Calculated properties

We ran DFT (r2SCAN) on SrPd2Bi2 (P4/nmm) and found that its V/N is 25.6 A^3/atom. When the (0001) surface plane of rhombohedral Ge1 In1 Te1 (R-3m) is calculated with r²SCAN+rVV10, the surface energy γ is 0.13 J/m2. When cubic Cr3 Cu2 Ir1 Se8 (P4_332) is calculated with DFT (r2SCAN), the bulk elastic modulus is 86 GPa. We ran DFT (r2SCAN) on orthorhombic Al2 C1 S1 (Pna2_1) and found that its net magnetization is 0.00 Bohr magnetons per atom.